Simulation summary

Task: estimate the HSE06 (relaxed in HSE06) result for an O vacancy in amorphous In-Ga-Zn oxide (In:Ga:Zn = 1:3:2) (remark: a learned potential made the glass; not checked against measurements).
Answer: standard deviation over samples of the long-range migration barrier from the deepest site (charge +2) 0.20 eV

Q: What does HISS give for missing oxygen atom in amorphous In-Zn oxide with an In-to-Zn atomic ratio of 1:3 (remark: a learned potential made the glass; not checked against measurements)?
A: The standard deviation over samples of the long-range migration barrier from the deepest site (charge +2) is 0.33 eV.